Computed values

Formula	System	Functional	Remark	Result
N_O defect near the interface of SiO2 with the polar faces of Al0.25Ga0.75N	N-face (000-1) Al0.25Ga0.75N/a-SiO2 interface 2, site 5.5 Å into the SiO2, bonded to 2 Si	HSE06	one site in one model; not converged with the cell's size; this method missed its lab check	transition level above valence band of Al0.25Ga0.75N (+2/+1) 1.32 eV; transition level below conduction band of Al0.25Ga0.75N (+2/+1) 2.40 eV; transition level above valence band of amorphous SiO2 (+2/+1) 2.16 eV; transition level below conduction band of amorphous SiO2 (+2/+1) 5.32 eV
N vacancy decorated with 2 F atoms in the interfacial region of Si3N4 on the polar faces of Al0.25Ga0.75N	in the Al0.25Ga0.75N layer, 1.4 Å from its metal-polar (0001) boundary with Si3N4 (interface 1)	HSE06	one site in one model; a metastable level; this method missed its lab check	transition level above valence band of Al0.25Ga0.75N (+1/0) 3.54 eV; transition level above valence band of Al0.25Ga0.75N (0/-1) 2.72 eV
O vacancy with 2 N in place of 2 O beside it near the interface of Al2O3 on Al0.25Ga0.75N(0001)	0.8 Å into amorphous Al2O3 from interface 1 (Ga face, (0001), of Al0.25Ga0.75N)	HISS	one site in one model; the glass itself may hold the carrier; the same calculation in HSE06 missed its lab check	transition level above valence band of Al0.25Ga0.75N (+4/+3) 0.35 eV